Calculated properties

Q: What does HSE06-D3(BJ)//r2SCAN+rVV10 with a ωB97M-V cluster correction give for the reaction BH3(g) → BH2* + H* (dissociative adsorption) at two bonded surface atoms (bare Si and bare Si) on H-covered Si(110) surface, apart from the reacting sites (in-plane supercell area 1.25 nm²) (remark: r2SCAN+rVV10 missed its lab check on barriers; a higher saddle may lie on the way; the saddle covers only a later part of the step; the saddle covers only part of the step)?
A: The reverse activation energy is 0.37 eV.

Q: What does r2SCAN give for B-doped InGaZnO4 (R3m, 25% of Zn sites substituted, 3.1×10²¹ cm⁻³) (Ga and Zn in separate layers, periodic neutral dopants, undoped r2SCAN lattice, site symmetry m) (remark: not checked against measurements; the host is distorted throughout the cell; another form is close in energy, and other methods may prefer it)?
A: The c-axis strain εc for an unconstrained cell is -1.385 %, the fractional change in lattice spacing normal to c if the supercell were relaxed is 0.405 %, the linear lattice dilation per unit dopant density is -0.62 Å3 and the calculated strain-only band gap change ΔEg on doping is 0.052 eV.

Q: What does r2SCAN give for vacancy-mediated Mg diffusion in ScAl in Pm-3m, cubic (substitutional on the Sc site, paired with V_Sc) (remark: not checked against measurements)?
A: The impurity–vacancy binding energy (positive if attractive) is 0.06 eV.

Q: What does PBEsol give for diffusion of the pair of substitutional B and a vacancy on Si sites along the coincidence interface of Si-terminated NiSi2(111) with Ti-terminated TiN(111) (7:12 coincidence cell, rotation angle 10.9°, TiN strained by -2.8% and -2.8%) (remark: the same calculation in r2SCAN missed its lab check; an idealized interface)?
A: The segregation energy relative to the same defect in bulk NiSi2 (negative = favourable) is -0.76 eV.

Task: estimate the harmonic transition-state theory on rev-vdW-DF2 result for HCOOH* → CHOH* + O* on Ru(0001) precovered with 4.9 C2H5/nm² (slab cell with a surface area of 1.02 nm²) (remark: this method missed its lab check on clean surfaces' barriers; the layer rearranges into a higher form than its reference, and a lower one may exist; an adsorbed state may be short-lived; the layer has a lower arrangement that the search missed; the barrier may be too high, as the path starts above the reactants' lowest state; the search may have missed a lower arrangement of the layer).
Answer: log10 of the reverse rate coefficient in s⁻¹ per surface site at 300 °C, for unit coverages of the reacting species -0.9

Q: What does PBE0-D3(BJ) on r2SCAN+rVV10 geometries give for the reaction Si-Si + H2 → Si-H + H-Si of one molecule with one Si-Si bond in amorphous SiOₓ with x = 1.5 (modelled as Si44O66) (at one 2.36 Å bond picked for a low transition state and for a low product, with the attacked Si bonded to 2 O and 2 Si, and the leaving Si to 2 O and 2 Si at angles of 100°, 101° and 108° to the bond) (remark: not checked against measurements; the glass is a bond-switching model)?
A: The ΔE(free molecule + empty glass → pre-reaction complex) is 0.26 eV.

Q: What does HSE06-D3(BJ)//r2SCAN+rVV10 with a CCSD(T) cluster correction give for the etch step (*O)SiF3 + Cl2(g) → *OCl + SiClF3(g) (Cl2 breaking the last Si-O back bond; once the site has reacted with 1 HF) on amorphous SiO2 with 4.1 OH per nm² (at the Si that starts bonded to F at 1.56, F at 1.57, F at 1.58 and O at 1.59 Å, whose 1.59 Å bond breaks, 1.45 nm² cell) (remark: not checked against measurements; one patch of a glass that a learned potential made; one site of one small amorphous model; the surface is metastable, as it has a lower form)?
A: The initial-state adsorption energy Ead (negative for binding) is -0.33 eV, the energy of the separated products relative to the separated reactants is 1.60 eV, the reaction energy before product desorption (relative to isolated reactants) is 1.20 eV and the desorption energy of the gas-phase product is 0.40 eV.

Task: estimate the B3LYP-D4/C-PCM with no outer waters result for aqueous-phase [Sc(C2H5O7P2)(H2O)4] (pentagonal bipyramidal, singlet, ligand bound by 3 phosphoryl O, protonated at alcohol O and phosphoryl O; ligand, in any protonation state: 1-hydroxyethane-1,1-diphosphonate).
Answer: O-H bond distance (most positive H) 0.971 angstrom, zero-point energy (ZPE) 511.6 kJ/mol and CN(Sc) 7

Q: What does optB88-vdW//rev-vdW-DF2 give for dissociation of adsorbed CH3CH(CH3)NCCH3 into CH3C(CH3)NCCH3* and H* on Al-terminated Ni2Al3(10-11) (remark: not checked against measurements)?
A: The reaction energy for separately adsorbed reactants and products is 0.35 eV.

Q: What does r2SCAN on HSE06 geometries give for the complex formed by a Si atom occupying a Hf lattice site and a W atom occupying a Hf lattice site in monoclinic HfO2 in P21/c, monoclinic (charge 0, spin 1, about C1 symmetry, nucleus: O with 1 W at 2.05 Å and 2 Hf at 2.07 to 2.13 Å, 2.05 Å from the atom with the most spin)?
A: The electric quadrupole interaction constant eQV_zz/h of O-17 is -2.70 MHz and the Voronoi spin population of the atom is 0.060 electrons.

Q: What does HSE06 give for a •N≡Ga3 dangling bond with an added F, near the interface of Si3N4 on polar-face GaN (1.1 Å from the Si3N4/N-face GaN(000-1) interface (interface 2), on the GaN side) (remark: one site in one model; the site was built around H, so may be tight; a lower structure may be missing; not checked against measurements)?
A: The fluorine binding energy relative to the interstitial 4.9 Å inside GaN, with the Fermi level at the valence band maximum of GaN (positive if bound) is 1.63 eV and the ΔEb (positive if bound) with respect to F_i 4.9 Å deep in the GaN, EF at midgap(GaN) is 2.00 eV.

Task: estimate the PBEsol on HSE06 geometries result for the complex formed by a Ta atom occupying a Hf lattice site and H in an interstitial position in ordered Hf0.5Zr0.5O2 in Pc, monoclinic (polar orthorhombic phase, Hf and Zr in alternate (001) planes, charge -1, spin 1/2, about C1 symmetry, nucleus: Zr with 7 O at 2.03 to 2.27 Å, 3.42 Å from the atom with the most spin) (remark: hardly checked against measurements for such a metal; the isotropic part is numerically unsure by about 3 MHz; the isotropic part lacks core polarization).
Answer: isotropic ⁹¹Zr HFCC -7.54 MHz

Q: What does r2SCAN give for a vanadium atom occupying an Al lattice site in rhombohedral LaAlO3 (M_tot = 0 μ_B at q = +2, M_tot = 1 μ_B at q = +1) (remark: such energies were too low in their lab check)?
A: The vertical luminescence energy for conduction-band electron capture, initial defect charge +2 is 2.16 eV, the vertical photoionization energy for electron emission from charge state +1 is 3.81 eV, the vertical transition energy for radiative hole capture, initial charge state +1 is 0.58 eV and the vertical valence-band-to-defect transition energy, initial charge +2 is 2.23 eV.

Task: estimate the HSE06 result for the Ga–vacancy pair in diamond-cubic Ge in Fd-3m, cubic (at the measured lattice, charge -2, spin 1/2, about Cs symmetry, nucleus: Ge with 4 Ge at 2.45 to 2.47 Å, 4.3 Å from the atom with the most spin, mean of 2 alike) (remark: probably depends on the cell's size; sensitive to the k-mesh; the isotropic part lacks core polarization).
Answer: ⁷³Ge principal hyperfine coupling constant of smallest magnitude -4.81 MHz, intermediate-magnitude principal value of the ⁷³Ge hyperfine tensor -5.06 MHz and ⁷³Ge A-tensor eigenvalue of largest magnitude -11.3 MHz

Task: estimate the ωB97X-D3(BJ) result for vapor-phase SiCl2 insertion into a bond of YCl3 producing Y(SiCl3)Cl2 (remark: a species has a lower isomer; the bond is only partly broken in the product).
Answer: r(Y···Cl) in the product (cleaved bond) 2.61 angstrom, MBO(Y···Cl) for the cleaved bond in the product 0.56, Y–Si internuclear separation for the product's new bond 2.80 angstrom, MBO(Y–Si) for the new bond in the product 0.58, Si–Cl internuclear separation for the product's new bond 2.34 angstrom and MBO(Si–Cl) for the new bond in the product 0.66

Task: estimate the RPBE at r2SCAN's lattice result for the complex formed by a substitutional Sn atom and a C interstitial in cubic diamond (C) (Cs-symmetric defect, net charge +1) (remark: the defect has a further local mode, which wasn't calculated).
Answer: mean C–C distance (defect C to 2 neighbours) 1.331 angstrom

Task: estimate the optB88-vdW on rev-vdW-DF2 geometries result for an ordered monolayer of the carboxylic acid C13H23F3O2 (R-COOH → RCOO* + ½ H2, R = 12,12,12-trifluorododecyl) on bare NiAl(110) (remark: not checked against measurements; a small difference, which magnifies errors).
Answer: reaction energy ΔEr per molecule inserted into the monolayer (from 2.89 to 3.46 molecules/nm², negative if downhill) -3.1 eV and reaction energy ΔEr per molecule inserted into the monolayer (from 3.46 to 4.33 molecules/nm², negative if downhill) -3.4 eV

Task: estimate the ωB97M-V/SMD//B3LYP-D4 with 12 explicit outer waters result for the equilibrium [MoO3(OH)]⁻ + C7H6O3 ⇌ [MoO2(C7H4O3)(OH)(H2O)]⁻ in aqueous solution (ligand, in any protonation state: salicylate) (remark: not checked against measurements, and ωB97M-V/SMD's mean absolute error on binding constants is 2.5 log units).
Answer: decimal logarithm of the equilibrium constant K at 25 °C 0.4 and standard Gibbs energy of reaction (ΔrG°) at 25 °C -2.4 kJ/mol

Q: What does r2SCAN ΔSCF on r2SCAN+rVV10 geometries give for a surface Ti atom (bonded to 6 Si, and to C of the adsorbate; 0.1 Å above the adsorbate-free surface's top heavy atom) beside reacted Mo(CO)6 (split into C6MoO5 (on Si and Ti) and O (on Si and Ti)) on bare TiSi2 (001) substrate (C54 phase) (at a coverage of 0.64/nm²) (remark: its lab check passed, but had no case like this; the thin slab distorts; the surface is metastable, as it has a lower form; its calibration, in a metal, may not carry over; other products may be lower)?
A: The Ti 2p3/2 binding energy (referenced to the Fermi level, calibrated to one measured line) is 454.06 eV.

Q: What does r2SCAN-D4//ωB97X-D3(BJ) give for the unimolecular gas-phase decomposition of Cr(CO)5(PF3) to Cr(CO)5 + PF3 (remark: not checked against measurements)?
A: The energy required to break the bond at T = 0 K is 1.80 eV.

Task: estimate the ωB97M-V/C-PCM//B3LYP-D4 result for the aqueous cleavage of the Ti-O bond of Ti(OH)3-OTi(OH)3 (a cluster model of TiO2) by HF2⁻ (2 further explicit waters, etchant at 1 mol/L, a path on which the metal first binds the new group) (remark: this method missed its lab check; includes the metal's uptake of water; the metal may hold too few waters; forms with a further bridge, which can be much lower, were left out).
Answer: ΔG of the product complex vs. separated reactants (25 °C) -38.4 kJ/mol

Q: What does optB88-vdW on rev-vdW-DF2 geometries give for an ordered monolayer of the sulfonic acid C8H18O3S (R-SO3H → RSO3* + ½ H2, R = octyl) on unmodified iridium (111) (grafting density 3.93 molecules/nm², 1 per simulation cell) (remark: not checked against measurements; noisy by about 0.05 eV)?
A: The work function of the unfunctionalized surface is 5.77 eV.

Task: estimate the CCSD(T)//ωB97X-D3(BJ) result for dissociative electron capture by MgH(NiPr2) in the gas phase giving MgH + NiPr2⁻ (remark: not checked against measurements).
Answer: 0 K thermochemical threshold energy 2.40 eV

Q: What does HSE06 (partly with r2SCAN force constants) + T-matrix and Boltzmann transport give for interstitial Co in cubic BAs in F-43m (charge +1, 2 unpaired electrons, no free-carrier scattering, 1e20 defects/cm³, 300 K, relaxation-time approximation) (remark: the same calculation in r2SCAN missed its lab check on dopants that give free carriers; leaves out scattering by the defect's spin or reorientation; from a small supercell, whose images affect the defect strongly)?
A: The frequency up to which the spectral thermal conductivity integrates to 50% of κ_lat is 2.6 THz and the Λph at 50% cumulative κph is 540 nm.

Q: What does LAK on r2SCAN geometries give for an O atom (bonded to 1 Ga and 2 Zn at 1.84 to 1.95 Å) in amorphous ternary oxide containing gallium and zinc in a mole ratio of 1 to 2 (quenched, defect-free, sample ID 7) (remark: such values missed their lab check; a learned potential made the glass)?
A: The ¹⁷O quadrupolar coupling constant C_Q is 3.91 MHz.

Q: What does ωB97M-V/SMD//B3LYP-D4 with no outer waters and a literature proton hydration energy give for the aqueous equilibrium [Sn(C6H4O2)(H2O)2] ⇌ [Sn(C6H4O2)(OH)]⁻ + H2O + H⁺ (ligand, in any protonation state: catecholate) (remark: this method missed its lab check; the method's mean absolute error on like measurements is 4.1 log units)?
A: The pK_a at 25 °C is 4.2 and the standard Gibbs energy of reaction (ΔrG°) at 25 °C is 24.1 kJ/mol.

Q: What does r2SCAN+rVV10 give for Ti-site co-substituted BaTiO3 perovskite (1 Sc + 1 Nb, 8-f.u. cell) (lowest-energy configuration found, relaxed to zero stress, space group Cm) (remark: not checked against measurements)?
A: The proportion of the valence band edge derived from oxygen states is 0.99, the Ti contribution to the conduction band minimum is 0.68, the Nb contribution to the conduction band minimum is 0.21 and the O contribution to the conduction band minimum is 0.09.

Q: What does r2SCAN on HSE06 geometries give for the complex formed by a Mn atom occupying a Ga lattice site and F in an interstitial position in wurtzite GaN (charge 0, spin 3/2, about Cs symmetry, nucleus: Ga with 4 N at 1.94 to 1.98 Å, 3.22 Å from the atom with the most spin) (remark: the isotropic part lacks core polarization; in a test radical the isotropic part was over 25% off the all-electron value)?
A: The Fermi contact term for ⁶⁹Ga is 27.9 MHz and the ⁶⁹Ga anisotropic hyperfine parameter b (A∥ = a + 2b) is 2.02 MHz.

Q: What does PBEsol give for a random distribution of Sn on the Rh sublattice of Rh in Fm-3m, cubic (N_defects/N_sites = 5.8/100)?
A: The electronic density of states at the Fermi energy, N(EF) is 1.2 states/(eV atom).

Task: estimate the HISS result for As on Si's site next to interstitial H in 4H-SiC in P63mc (on the quasi-cubic site of Si, net spin 0 μB at charge +2 and 1 μB at charge +1, in a metastable form at charge +2) (remark: one charge is never the lowest (negative U); the pair isn't bound at some charges; this method missed its lab check).
Answer: ε(+2/+1) − Ev 2.05 eV and Ec − ε(+2/+1) 1.63 eV

Q: What does HSE06 give for the complex formed by an O atom occupying a N lattice site and a Sc atom occupying an Al lattice site in wurtzite AlN in P63mc, hexagonal (charge 0, spin 1/2, about C1 symmetry, nucleus: O with 3 Al at 1.84 to 1.96 Å and 1 Sc at 2.14 Å, part of the defect, 2.14 Å from the atom with the most spin)?
A: The ¹⁷O isotropic hyperfine coupling constant is -63.1 MHz, the anisotropic ¹⁷O hyperfine coupling constant b (A∥ = a + 2b) is -7.25 MHz, the electric quadrupole interaction constant eQV_zz/h of O-17 is 2.14 MHz, the asymmetry parameter of the electric-field-gradient (EFG) tensor is 0.66, the Voronoi spin population of the atom is 0.070 electrons and the PAW-sphere s spin population of the atom is 0.007 electrons.

Task: estimate the r2SCAN-D4/SMD//B3LYP-D4 result for Ge-N cleavage by aqueous HF2⁻ etchant on surface-oxidized Ge nitride (surface cluster model GeF3-NH2) (explicit solvation by 3 further H2O, 1 mol dm⁻³ etchant, associative mechanism as an alternative to the lowest route found) (remark: this method missed its lab check; rough, as a constrained structure stands in for a saddle).
Answer: Gibbs free energy barrier at 25 °C (largest rise from the reactants or any preceding minimum) 88.0 kJ/mol